Computed values

NH2/NH-terminated amorphous Si3N4 (4.3 NH2/nm², 4.3 NH/nm²), H2O adsorbed on a full inhibitor layer of butyltrihydroxysilane (bound by Si(nBu)(OH)3 + NH2* → SiC4H11O3* + NH3; 3.4 per nm²), 1.16 nm² cell / r2SCAN+rVV10 (remark: one patch of a glass that a learned potential made; the slab has a lower form) / shortest distance from the molecule's O to the surface's H: 1.67 Å / shortest distance from the molecule's H to the surface's N: 1.76 Å / maximum fractional increase in the molecule's O-H bond length upon adsorption: 4 % / net Bader charge of the adsorbed molecule: -0.02 e
amorphous SiO2 with 4.1 OH per 100 Å² of surface, bis(1-dimethylamino-2-propoxo)copper adsorbed on a full inhibitor layer of (dimethylamino)trimethylsilane (bound by SiMe3(NMe2) + H* → SiC3H9* + C2H7N; 2.8 per nm²), less one molecule per cell,, 1.45 nm² cell / r2SCAN+rVV10 (remark: one patch of a glass that a learned potential made; the slab has a lower form) / shortest distance from the molecule's O to the surface's H: 1.41 Å / z-position of the precursor Cu relative to the top heavy atom of the undisturbed layer: 1.0 Å / net Bader charge of the adsorbed molecule: 0.10 e